amorphous Ta₂O₅ with 4.7 OH/nm², reaction C4H12NSi* + H2O → C4H13NOSi + H* at a full inhibitor layer of bis(dimethylamino)dimethylsilane (bound by SiMe2(NMe2)2 + H* → SiC4H12N* + C2H7N; 3.1 per nm²), 1.27 nm² surface unit cell / ωB97M-V//r²SCAN+rVV10 (remark: r2SCAN+rVV10 missed its lab check on layers' densities and losses; a higher saddle may lie on the way; one patch of a glass that a learned potential made; the slab has a lower form) / activation barrier (from the adsorbed state) 1.76 eV / transition-state energy (relative to the separated reactants) 0.99 eV
amorphous SiCN:H dielectric whose H atomic fraction is 39% (represented by Si₃₆N₂₂C₂₈H₅₄), reaction Si-N + CH3OH → Si-OCH3 + H-N of one molecule with one Si-N bond, for the bond with the lowest-energy transition state found / rev-vdW-DF2 on r²SCAN+rVV10 geometries (remark: barely checked against measurements; the glass is a bond-switching model; probably about 0.2 eV too low, to judge by coupled cluster on molecules; the attacked bond doesn't fully break) / activation barrier (from the molecule's lowest state beside the bond) 0.94 eV